Computed values

CdO (Pm-3n), (001) facet, 11.4 Å thin film | N12 | surface energy: 0.81 J/m2 [experimental value: CdO (Fm-3m): mean surface energy 0.5 J/m² (rough surface enthalpy from heat of dissolution of powder, heat of solution calorimetry)]
Ni6Cu5Al (Immm), (001) surface, 16.0 Å film | PBEsol | surface energy: 2.27 J/m2
Sc₂Pd₂Ag (P4/mbm), (100) facet, 7.3 Å thin film | PET-OMAD-S (machine-learned potential) | surface energy: 1.51 J/m2
Ga₃NPAs (Imm2), (010) facet, 3.7 Å thin film | PBEsol | surface energy: 0.57 J/m2
YRhAu₂ (I-4m2), (100) facet, 10.4 Å thin film | PBEsol | surface energy: 1.53 J/m2
Ca4PtAu (C2/c), (001) surface, 10.9 Å film | vdW-DF3-opt2 (remark: doubtful: it includes the strain energy of another functional's geometry) | surface energy: 0.77 J/m2
ordered InAs₀.₅Sb₀.₅ (I-42d), (110) facet, 11.2 Å thin film | MS-B86bl (remark: doubtful: it includes the strain energy of another functional's geometry) | surface energy: 0.39 J/m2
Ti₃Cu₄Al₂ (P-3m1), (11-20) facet, 8.5 Å thin film | EAM (force field) | surface energy: 1.36 J/m2